| Compound | Space group | Functional | CrSb2–WSb2 mixing energy (I4/mcm endmembers as reference) [meV per atom] | Hill-averaged Poisson ratio | Longitudinal wave velocity of the polycrystalline aggregate [km s⁻¹] | Isotropic aggregate VS [km s⁻¹] | Debye characteristic temperature from elastic data [K] |
|---|---|---|---|---|---|---|---|
| Cr3WSb8 | P422 | PBEsol | -5.781 | 0.301 | 4.091 | 2.182 | 267.6 |